Calculated properties

Crystal	Case	Theory	Remark	Electron barrier change ΔΦn upon polarization switching (away from the electrode minus toward it) [eV]
Ru/o-Hf0.5Zr0.5O2/Ru stack in short circuit ((111)-oriented Pca2_1 film, (0001)-oriented metal)	6 cation planes thick, ordered alloy, hcp Ru strained to fit the film, abrupt single-domain model, polarization counted from cubic fluorite, with Hf in place of all the outermost cations at its top interface, at the top electrode	TASK on r2SCAN+rVV10 geometries	the same calculation in r2SCAN+rVV10 missed its lab check; includes any change in the interface's bonding	-0.19